Ga$_{2}$Tl$_{2}$S$_{3}$Se in No. 8
functional: rVV10
hole effective mass m$_{h}$* harmonically averaged over directions: 0.685 m_e

In$_{3}$ScCd$_{2}$O$_{8}$ in No. 166
functional: DFT-PBEsol
hole effective mass m$_{h}$* harmonically averaged over directions: 1.316 m_e
G$_{VRH}$: 46.08 GPa
Young's modulus E in the Hill approximation: 124.8 GPa
maximum zone-centre vibrational frequency of the computational cell: 589.9 cm⁻¹
mixing energy relative to CdIn$_{2}$O$_{4}$ and CdSc$_{2}$O$_{4}$ in the Fd$\bar{3}$m structure: 20.17 meV/atom
VRH Poisson's ratio: 0.354

CaRbCsCl$_{4}$ in No. 107
functional: TASK
remark: doubtful
hole effective mass m$_{h}$* harmonically averaged over directions: 3.744 m_e

BaAuNaTeSe in No. 3
functional: DFT (r2SCAN)
remark: doubtful
hole effective mass m$_{h}$* harmonically averaged over directions: 0.736 m_e

Zn$_{6}$Te$_{5}$Se in No. 8
functional: BLYP
hole effective mass m$_{h}$* harmonically averaged over directions: 0.200 m_e

SrGa4Se7 in C2/c
functional: hybrid DFT (HSE06)
remark: doubtful
hole effective mass m$_{h}$* harmonically averaged over directions: 1.101 m_e

BaCa$_{2}$Te$_{3}$ in No. 164
functional: LDA (VWN)
hole effective mass m$_{h}$* harmonically averaged over directions: 0.347 m_e

Al$_{3}$InP$_{2}$Sb$_{2}$ in No. 8
functional: DFT-PBEsol
hole effective mass m$_{h}$* harmonically averaged over directions: 0.195 m_e

MgHgSn2As4 in I-4
functional: HSEsol
hole effective mass m$_{h}$* harmonically averaged over directions: 0.093 m_e

Ca$_{3}$BaH$_{4}$N$_{4}$ in No. 107
functional: TASK
hole effective mass m$_{h}$* harmonically averaged over directions: 1.142 m_e

In$_{2}$NaKI$_{4}$ in No. 10
functional: TASK
hole effective mass m$_{h}$* harmonically averaged over directions: 0.981 m_e

BiY$_{3}$S$_{4}$Se$_{2}$ in No. 6
functional: rVV10
remark: doubtful
hole effective mass m$_{h}$* harmonically averaged over directions: 1.536 m_e

Na2GeMoN4 in I-4
functional: r2SCAN+D3(BJ)-ATM
hole effective mass m$_{h}$* harmonically averaged over directions: 1.923 m_e

HgCaBr$_{2}$ in No. 166
functional: WC
hole effective mass m$_{h}$* harmonically averaged over directions: 1.244 m_e
elastic stiffness c11: 24.21 GPa
elastic stiffness c12: 5.72 GPa
elastic stiffness c13: 1.65 GPa
elastic stiffness c33: 15.96 GPa

InPO$_{4}$ in No. 141
functional: DFT (r2SCAN)
hole effective mass m$_{h}$* harmonically averaged over directions: 4.301 m_e
G$_{VRH}$: 68.37 GPa
Young's modulus E in the Hill approximation: 180.0 GPa
elastic stiffness c11: 263.2 GPa
elastic stiffness c12: 44.18 GPa

LiCuSc2S4 in I-42m
functional: MVS
remark: doubtful
hole effective mass m$_{h}$* harmonically averaged over directions: 3.416 m_e

SbGaF$_{6}$ in No. 148
functional: EV93
remark: doubtful
hole effective mass m$_{h}$* harmonically averaged over directions: 2.214 m_e

AgNa2ORbS in Pmn21, orthorhombic
functional: DFT (LDA)
hole effective mass m$_{h}$* harmonically averaged over directions: 1.891 m_e

Lu$_{2}$MgSiO$_{6}$ in No. 87
functional: WC
hole effective mass m$_{h}$* harmonically averaged over directions: 2.093 m_e

NaHSe in I4mm
functional: DFT (LDA)
remark: doubtful
hole effective mass m$_{h}$* harmonically averaged over directions: 0.543 m_e

ZrHf$_{2}$Ba$_{3}$O$_{9}$ in No. 65
functional: AK13
remark: doubtful
hole effective mass m$_{h}$* harmonically averaged over directions: 1.491 m_e

AlPtHfLi in No. 216
functional: DFT (r2SCAN)
hole effective mass m$_{h}$* harmonically averaged over directions: 0.697 m_e

MgKCsSe$_{2}$ in No. 119
functional: vdW-DF3-opt2
hole effective mass m$_{h}$* harmonically averaged over directions: 1.625 m_e

Ca$_{2}$SrN$_{2}$ in No. 164
functional: DFT-PBEsol
hole effective mass m$_{h}$* harmonically averaged over directions: 1.418 m_e
G$_{VRH}$: 30.52 GPa
Young's modulus E in the Hill approximation: 79.82 GPa
elastic stiffness c11: 126.7 GPa
elastic stiffness c12: 53.53 GPa